Computed values

With r²SCAN+rVV10, we obtain for AsTe₂ (C2/m, #12) a mean Bader effective charge Q_B of As of 0.14 e and a mean Bader effective charge Q_B of Te of -0.07 e.
With r²SCAN, we obtain for Sc6GaTe2 (P-62m) a bulk modulus B_0 of 74 GPa.